Simulation summary

* oxygen vacancy (V_O) close to the interface between amorphous SiO₂ and amorphous InGaZnO₄, within non-crystalline SiO₂, 1.5 Å from interface no. 2: HISS (remark: one site in one model; one charge is only metastable; includes a wider rearrangement of the stack; the carrier is trapped on other atoms nearby; an unsure charge correction; the same calculation in HSE06 missed its lab check) Et − Ev (+2/0), a-InGaZnO₄ 4.76 eV